{"formula": "monoclinic Na₂TiB₂O₆", "sg": "C2/m", "xc": "r2SCAN", "minimum B–O interatomic distance [Å]": 1.36, "minimum Ti–O interatomic distance [Å]": 1.92, "minimum Na–O interatomic distance [Å]": 2.45}
{"formula": "CuZnW2O8", "sg": "P1", "xc": "r²SCAN+U", "minimum W–O interatomic distance [Å]": 1.77, "minimum Cu–O interatomic distance [Å]": 1.97, "minimum Zn–O interatomic distance [Å]": 2.02}
{"formula": "orthorhombic FeTaGe", "sg": "Pnma", "xc": "r2SCAN", "minimum Fe–Ge interatomic distance [Å]": 2.42, "minimum Ta–Ge interatomic distance [Å]": 2.64}
{"formula": "monoclinic RhCo₃Cs₂F₁₂", "sg": "C2/m", "xc": "r²SCAN+U", "minimum Co–F interatomic distance [Å]": 1.95, "minimum Rh–F interatomic distance [Å]": 1.97, "minimum Cs–F interatomic distance [Å]": 3.13}
{"formula": "tetragonal PtIrFe₂", "sg": "I4/mmm", "xc": "r2SCAN", "minimum Fe–Ir interatomic distance [Å]": 2.64, "minimum Fe–Pt interatomic distance [Å]": 2.64}
{"formula": "C18S2F10", "sg": "P-1", "xc": "r²SCAN+rVV10", "minimum C–F interatomic distance [Å]": 1.33, "smallest carbon–carbon separation d_min [Å]": 1.38, "minimum C–S interatomic distance [Å]": 1.73}
{"formula": "orthorhombic PbAg₂SiS₄", "sg": "I222", "xc": "r2SCAN", "minimum Si–S interatomic distance [Å]": 2.13, "minimum Ag–S interatomic distance [Å]": 2.51, "minimum Pb–S interatomic distance [Å]": 3.07}
{"formula": "hexagonal Zn₃AuRh₂Y₃", "sg": "P6̄2m", "xc": "r2SCAN", "minimum Au–Zn interatomic distance [Å]": 2.70, "minimum Rh–Zn interatomic distance [Å]": 2.71, "minimum Y–Rh interatomic distance [Å]": 2.91}